crystal  symmetry  method  E_form [eV atom⁻¹]  lab value
Sr3In9Al2  Immm  DFT-r2SCAN  -0.36  -
C12H14Br2N2Zn  C2/c, No. 15  r2SCAN+rVV10  -0.18  -
LaSc3Se6  P21/m, No. 11  DFT-r2SCAN  -2.04  -
BaHoFe2O5  Pmma, No. 51  r2SCAN+U  -2.63  -
Li3PuTi2Se6  C2/m, No. 12  DFT-r2SCAN  -1.50  -
AgBi2S4  Fd-3m, No. 227  r2SCAN+rVV10  -0.26  -
Mg4PdAgAu2  R-3m  DFT-r2SCAN  -0.55  -
NaLiIn2I4  P2/m, No. 10  r2SCAN+rVV10  -0.92  -
BaCa2PbI8  P2/m, No. 10  r2SCAN+rVV10  -1.57  -
YRuSn  P-62m  DFT-r2SCAN  -0.55  -
Tl2SmTbS4  P2/m  r2SCAN+rVV10  -1.72  -
CH8BN  Pnma, No. 62  r2SCAN+rVV10  -0.24  -
Ba6P2NSe  P21/c, No. 14  r2SCAN+rVV10  -1.22  -
La3Ni  P21/m, No. 11  DFT-r2SCAN  -0.14  La3Ni (Pnma): formation enthalpy = -52.1 kJ/mol, or -0.135 eV/atom
YMgRhPt  F-43m, No. 216  DFT-r2SCAN  -0.88  -
C16H24MnN6O10S4  P-1, No. 2  r2SCAN+rVV10  -0.44  -
GdCuI  C2/m  r2SCAN+rVV10  -0.85  -
Ag10Si4O13  P-1, No. 2  DFT-r2SCAN  -1.41  -
SrCa2IrO6  P21/c, No. 14  DFT-r2SCAN  -2.29  -
Ti5In2  C2/m, No. 12  DFT-r2SCAN  -0.20  -
Ba2TeSe  Pmmn, No. 59  r2SCAN+rVV10  -2.24  -
C4H4BrCuO4PS  P21/c, No. 14  r2SCAN+rVV10  -0.65  -
Cs2VO(P2O7)  Pnma, No. 62  r2SCAN+U  -2.57  -
ZrNbAg  P4/nmm  DFT-r2SCAN  -0.07  -